Simulation summary

PBEsol run on LuCu2As2 (P-3m1) finished: formation energy = -0.57 eV per atom
HSE06 run on Ni5Co3 (I-4m2) finished: formation energy = -0.14 eV per atom
PET-OMat-S (machine-learned potential) run on AuPt4Zr5 (P4/mmm) finished: formation energy = -0.84 eV per atom
PET-MAD-S 1.6 (machine-learned potential) run on SnPbSeTe (P2/m) finished: formation energy = -0.44 eV per atom
optPBE-vdW run on Rh2Ir2ZrSc3 (P4mm) (remark: doubtful: it includes the strain energy of another functional's geometry) finished: formation energy = -1.01 eV per atom
PET-MAD-S 1.6 (machine-learned potential) run on Zn2Pb2SeTe3 (Pmm2) finished: formation energy = -0.39 eV per atom
r2SCAN run on Ti3Ru2In3 (P-62m) finished: formation energy = -0.41 eV per atom
HSE06 run on Hf3Co2Ni3 (P-62m) (remark: doubtful: it includes the strain energy of another functional's geometry) finished: formation energy = -0.22 eV per atom